DFT results

Formula & System & Functional & Wiberg bond order of the Ni–N(amine) bond & Ni–O$_w$ Wiberg bond index (min) & Largest Ni–O(water) Wiberg bond index \\
\hline
[Ni(NH$_2$OH)$_2$(H$_2$O)$_4$]²⁺ complex in water & octahedral, triplet, ligand bound by 2 amine N, protonated at O on N ×2; ligand, in any protonation state: hydroxylamine & ωB97M-V/SMD//B3LYP-D4 with no outer waters & 0.22 & 0.15 & 0.16 \\